DFT results

With HSE06, we obtain for Pt2BaAs (#122) a Hill shear modulus of 18.82 GPa, an isotropic Young's modulus in the Voigt–Reuss–Hill (VRH) scheme of 52.16 GPa, a C11 of 110.5 GPa, a C12 of 30.86 GPa, a C13 of 62.02 GPa and a C33 of 212.1 GPa.
With r2SCAN, we obtain for AlGaSb2 (#10) a Hill shear modulus of 30.74 GPa, an isotropic Young's modulus in the Voigt–Reuss–Hill (VRH) scheme of 77.00 GPa, a ν (Hill average) of 0.253, a Vickers hardness H_V from an empirical formula of 4.641 GPa, a polycrystalline longitudinal sound velocity of 4.417 km/s and a polycrystalline transverse sound velocity of 2.541 km/s. As measured, Al0.5Ga0.5Sb (alloy, F-43m) has a Knoop hardness of 335 kgf/mm² (polycrystal).
With PET-OMat-S+D3(BJ) (machine-learned potential), we obtain for BeMg3S4 (P-43m) a Hill shear modulus of 25.30 GPa, an isotropic Young's modulus in the Voigt–Reuss–Hill (VRH) scheme of 67.46 GPa, a C11 of 89.31 GPa, a C12 of 56.65 GPa, a C44 of 33.92 GPa and a highest Γ-point phonon frequency of the simulation cell of 487.9 1/cm.
With PBEsol, we obtain for AlGaInSb3 (#8) a Hill shear modulus of 26.01 GPa, an isotropic Young's modulus in the Voigt–Reuss–Hill (VRH) scheme of 66.22 GPa, a highest Γ-point phonon frequency of the simulation cell of 311.9 1/cm, a mixing enthalpy with respect to Cm Ga2AlSb3 and Cm In2AlSb3 of 4.107 meV/atom, a ν (Hill average) of 0.273 and a Vickers hardness H_V from an empirical formula of 3.927 GPa.
Calculations on GaIn3Sb4 (#121) with PET-OMat-S (machine-learned potential) yield a Hill shear modulus of 18.90 GPa, an isotropic Young's modulus in the Voigt–Reuss–Hill (VRH) scheme of 48.43 GPa, a C11 of 52.95 GPa, a C12 of 28.65 GPa, a C13 of 29.07 GPa and a C33 of 52.43 GPa.
With PET-OMAD-S (machine-learned potential), we obtain for AlCd2AgSe4 (#121) a Hill shear modulus of 16.89 GPa, an isotropic Young's modulus in the Voigt–Reuss–Hill (VRH) scheme of 45.89 GPa, a C11 of 69.13 GPa, a C12 of 47.52 GPa, a C13 of 47.21 GPa and a C33 of 64.84 GPa.
Calculations on Ti5ZrN6 (#164) with PET-OMAD-S (machine-learned potential) yield a Hill shear modulus of 156.4 GPa, an isotropic Young's modulus in the Voigt–Reuss–Hill (VRH) scheme of 392.1 GPa, a C11 of 460.8 GPa, a C12 of 148.2 GPa, a C13 of 186.2 GPa and a C33 of 422.3 GPa.
With MACE-MPA-0 (machine-learned potential), we obtain for Al4PAsSb2 (I-42m) a Hill shear modulus of 30.91 GPa, an isotropic Young's modulus in the Voigt–Reuss–Hill (VRH) scheme of 80.03 GPa, a C11 of 91.03 GPa, a C12 of 49.90 GPa, a C13 of 52.18 GPa and a C33 of 94.23 GPa.